[r2SCAN shifted to the HSE06 gap] Sr2Si5N8 (space group Pmn2_1): photon energy hν at the 1 per micron onset of direct absorption = 4.71 eV, theoretical absorption onset energy minus bandgap = 0.25 eV, photon energy hν at the 10 per micron onset of direct absorption = 5.23 eV, α at 589 nm (direct transitions only) = 0.00 per μm, maximum theoretical PV efficiency for a 0.5-micrometer-thick absorber (direct absorption only) = 0.0 %
[r²SCAN] CoGa2Al6 (space group Immm): mean Co Bader volume = 33.4 Å3, mean Ga Bader volume = 30.7 Å3, mean Al Bader volume = 9.6 Å3
[r²SCAN] Mg2Zn3Ga (space group Cm): optical dielectric constant (real part, 633 nm) = -4.7, ε2 at 633 nm = 33
[r2SCAN+rVV10] TlCeMgS3 (space group Pnma): width of the fully spin-polarized energy window below the VBM = 1.16 eV, width of the fully spin-polarized energy window above the CBM = 0.45 eV
[r²SCAN] YCo2Ga2B (space group P4/mmm): ⟨q_Bader⟩(Y) = 1.68 e, ⟨q_Bader⟩(Co) = -0.26 e, ⟨q_Bader⟩(Ga) = -0.29 e, ⟨q_Bader⟩(B) = -0.59 e
[r²SCAN] WFeB2 (space group Amm2): N_5d(EF) of W in states/(eV·W atom) = 0.61, N_3d(EF) of Fe in states/(eV·Fe atom) = 0.80, N_2p(EF) of B in states/(eV·B atom) = 0.089
[r²SCAN] ordered PdPtSe0.5S1.5 (space group P-4m2): nearest-neighbour Pt–S distance = 2.32 Å, nearest-neighbour Pd–S distance = 2.34 Å, nearest-neighbour Pd–Se distance = 2.43 Å
[HSE] Rb3UTe4 (space group P2/c): theoretical Eg^dir = 1.38 eV
[r²SCAN] Cu2SnP2 (space group P-3m1) (remark: metallic, and in good metals electrons carry most of the heat): Pugh's ratio B/G = 2.54, longitudinal speed of sound = 4.78 km/s, transverse speed of sound = 2.43 km/s, average sound velocity = 2.72 km/s, T_Debye = 317 K, theoretical minimum κL = 0.82 W/(m K)
[r2SCAN+rVV10 shifted to the HSE06 gap] C7H14CuN4S2 (space group P2_1): photon energy hν at the 1 per micron onset of direct absorption = 3.14 eV, theoretical absorption onset energy minus bandgap = 0.01 eV, photon energy hν at the 10 per micron onset of direct absorption = 3.21 eV, α at 589 nm (direct transitions only) = 0.00 per μm, maximum theoretical PV efficiency for a 0.5-micrometer-thick absorber (direct absorption only) = 2.8 %
[r²SCAN] SrAgIO6 (space group P312): formation enthalpy = -1.0 eV per atom
[r²SCAN] RbYP4O12 (space group P21/c): splitting of the top two valence bands = 0.00 eV
[r²SCAN] Pd2CuP (space group Pnma): ⟨q_Bader⟩(Pd) = -0.08 e, ⟨q_Bader⟩(Cu) = 0.34 e, ⟨q_Bader⟩(P) = -0.18 e
[r²SCAN] Tm3Ni6Si2 (space group Im-3m): number of interstitial electrons per formula unit = 0.19
[r²SCAN] Ba2PrSbO6 (space group Fm-3m): mean Ba Bader volume = 24.2 Å3, mean Pr Bader volume = 16.1 Å3, mean Sb Bader volume = 8.7 Å3, mean O Bader volume = 14.7 Å3
[r²SCAN] Zr2Ti3Al (space group P-62c): bulk elastic modulus = 105 GPa